First-principles data

At the PBEsol+DMFT level, Mn₂Co₄AlGe (space group R3̄m) shows a largest screened d-shell local moment in the paramagnetic phase of 3.304 μ_B and a largest instantaneous d-electron local moment of 3.507 μ_B.
At the PBEsol+DMFT level, the (100) surface of PdCo2Ge2 (space group P4/mbm) (10.2 Å film) shows a largest screened d-shell local moment in the paramagnetic phase of 1.006 μ_B, a largest instantaneous d-electron local moment of 1.638 μ_B and a quasiparticle mass enhancement of 2.243.